{"formula": "Ba₂ZrSnO₆", "sg": "P4/mmm, No. 123", "case": "under uniaxial strain of -1% in the [110] direction", "xc": "GGA-PBEsol", "length of lattice vector a [angstrom]": 5.832, "unit cell dimension c [angstrom]": 4.179, "volumetric mass density [g/cc]": 6.783, "average nearest-neighbor distance [angstrom]": 2.232, "min. Zr–1NN distance [angstrom]": 2.059, "maximum first-shell Zr–neighbour separation r_max [angstrom]": 2.090}
{"formula": "HfSnSe₄", "sg": "P2/m, No. 10", "case": "4 GPa", "xc": "PBE+D3(BJ)", "length of lattice vector a [angstrom]": 5.720, "length of lattice vector b [angstrom]": 3.694, "unit cell dimension c [angstrom]": 6.544, "volumetric mass density [g/cc]": 7.365, "average nearest-neighbor distance [angstrom]": 2.658, "mean distance between the tin site and the 6 closest atoms [angstrom]": 2.704}